| Compound | Space group | Case | Method | Remark | Result |
|---|---|---|---|---|---|
| intermetallic HfZr2Ga4 | Immm | - | PBEsol | - | electronic density of states near the Fermi level (within about 0.2 eV) 0.434 states/eV per atom |
| Zr2NiGeSi | C2/m | -1.2% biaxial strain in the (001) plane | HISS | - | electronic density of states near the Fermi level (within about 0.2 eV) 0.394 states/eV per atom |
| RbCo3O6 (rubidium cobalt oxide) | C2/m | - | MS-B86bl | - | electronic density of states near the Fermi level (within about 0.2 eV) 0.389 states/eV per atom; electron spin polarization in an energy window around EF -98.02 %; largest on-site spin moment 0.580 μB |
| intermetallic W2RuNi | P4/mmm | - | HSE06 | - | electronic density of states near the Fermi level (within about 0.2 eV) 0.358 states/eV per atom; mean magnitude of the group velocity on the Fermi surface 7.596 10⁵ m/s |
| TaN | P63/mmc | on the lattice of HfN | PBEsol | - | electronic density of states near the Fermi level (within about 0.2 eV) 0.263 states/eV per atom |
| TiV2Mo | Fm-3m | - | r2SCAN+SOC | - | electronic density of states near the Fermi level (within about 0.2 eV) 1.725 states/eV per atom |
| NbMo2S3Se3 | Cm | - | rev-vdW-DF2 | - | electronic density of states near the Fermi level (within about 0.2 eV) 0.357 states/eV per atom |
| Hf3Ti3CoSeS | P-6 | -0.8% biaxial strain in the (0001) plane | TM | - | electronic density of states near the Fermi level (within about 0.2 eV) 0.625 states/eV per atom |
| Au2SnSb (gold tin antimonide) | P4/mmm | - | rSCAN | - | electronic density of states near the Fermi level (within about 0.2 eV) 0.429 states/eV per atom; mean magnitude of the group velocity on the Fermi surface 11.80 10⁵ m/s |
| Pt8Pb | I4/mmm | - | SG4 | - | electronic density of states near the Fermi level (within about 0.2 eV) 1.078 states/eV per atom |
| ZrNiSb (zirconium nickel antimonide) | Cmcm | - | vdW-DF-cx | - | electronic density of states near the Fermi level (within about 0.2 eV) 0.711 states/eV per atom |
| MoAu3Ni | C2/c | - | N12 | - | electronic density of states near the Fermi level (within about 0.2 eV) 0.911 states/eV per atom |
| intermetallic Ir4Al5 | P-1 | - | HSE06 | - | electronic density of states near the Fermi level (within about 0.2 eV) 0.146 states/eV per atom |
| intermetallic VPt3 | Pmmn | on the lattice of NbPt3 | HSEsol | - | electronic density of states near the Fermi level (within about 0.2 eV) 0.473 states/eV per atom |
| CsKUBr6 (cesium potassium uranium bromide) | F-43m | +1.5% biaxial strain in the (111) plane, other dimensions held | PBEsol | doubtful | electronic density of states near the Fermi level (within about 0.2 eV) 1.111 states/eV per atom; electron spin polarization in an energy window around EF 100 % |
| AuPb4P2 (gold lead phosphide) | C2/m | - | LDA | - | electronic density of states near the Fermi level (within about 0.2 eV) 0.348 states/eV per atom |
| intermetallic CaAu4Bi2 | R-3m | - | PBEsol | - | electronic density of states near the Fermi level (within about 0.2 eV) 0.367 states/eV per atom |
| UCuP2 (uranium copper phosphide) | I4/mmm | +4.5% biaxial strain in the (001) plane, other dimensions held | PBEsol | - | electronic density of states near the Fermi level (within about 0.2 eV) 1.618 states/eV per atom; electron spin polarization in an energy window around EF 77.12 %; largest on-site spin moment 1.545 μB; strain energy per atom 55.88 meV per atom; avg. in-plane stress (+ = tension) 11.08 GPa |
| intermetallic RuPtAgAl | F-43m | - | HSE06 | doubtful: the average over energy may be far from the value at the Fermi level itself, and can even change the other way | electronic density of states near the Fermi level (within about 0.2 eV) 0.518 states/eV per atom |
| dimanganese boride | I4/mcm | +3% uniaxial strain along [100] | r²SCAN | - | electronic density of states near the Fermi level (within about 0.2 eV) 0.765 states/eV per atom; strain energy per atom 9.632 meV per atom; σ (uniaxial, tension positive) 12.00 GPa |
| Cu2ZnSnSe2Te2 | C2 | +2.25% uniaxial strain along [001] | LDA | - | electronic density of states near the Fermi level (within about 0.2 eV) 0.108 states/eV per atom |
| VW2Se6 | P-31m | - | rVV10 | doubtful | electronic density of states near the Fermi level (within about 0.2 eV) 0.401 states/eV per atom |
| BaSrAu2S2Br2 | P4mm | - | SCAN | - | electronic density of states near the Fermi level (within about 0.2 eV) 0.424 states/eV per atom |
| ScPt2Hg | P4/mmm | - | r²SCAN | - | electronic density of states near the Fermi level (within about 0.2 eV) 0.442 states/eV per atom; mean magnitude of the group velocity on the Fermi surface 5.670 10⁵ m/s |
| NbSn2S6 | P-31m | - | vdW-DF | - | electronic density of states near the Fermi level (within about 0.2 eV) 0.281 states/eV per atom |
| V4Mn5 | I4/mmm | +4.5% shear strain between [001] and [100] | OFR2 | - | electronic density of states near the Fermi level (within about 0.2 eV) 0.912 states/eV per atom |
| intermetallic AuCu3Sn4 | C2/m | -1.6% biaxial strain in the (100) plane | PBEsol | - | electronic density of states near the Fermi level (within about 0.2 eV) 0.314 states/eV per atom; strain energy per atom 5.620 meV per atom; avg. in-plane stress (+ = tension) -2.863 GPa |
| Nb2InO6 (niobium indium oxide) | C2/m | - | r²SCAN | - | electronic density of states near the Fermi level (within about 0.2 eV) 0.343 states/eV per atom |
| lanthanum cuprate | I4/mmm | on the lattice of Gd2CuO4 | PBEsol | doubtful: the average over energy may be far from the value at the Fermi level itself, and can even change the other way | electronic density of states near the Fermi level (within about 0.2 eV) 0.176 states/eV per atom |
| KGaOSe | Pmm2 | - | PBEsol | - | electronic density of states near the Fermi level (within about 0.2 eV) 0.208 states/eV per atom; mean magnitude of the group velocity on the Fermi surface 3.885 10⁵ m/s |
| LiMgLa2Ru2Si4 | C222 | +1.5% biaxial strain in the (001) plane | vdW-DF2 | - | electronic density of states near the Fermi level (within about 0.2 eV) 0.863 states/eV per atom; strain energy per atom 3.555 meV per atom; avg. in-plane stress (+ = tension) 1.905 GPa |
| intermetallic La4Ag2PbGa | R-3m | - | AM05 | - | electronic density of states near the Fermi level (within about 0.2 eV) 0.992 states/eV per atom |